Task: estimate the HISS result for Cu1 Ir2 W1 (I4/mmm).
Answer: density of states within about 0.2 eV of the Fermi level 0.304 states/eV per atom and mean Fermi velocity 7.976 10⁵ m/s

Q: What does GGA-PBEsol give for YMoPb (P4/nmm)?
A: The density of states within about 0.2 eV of the Fermi level is 1.032 states/eV per atom.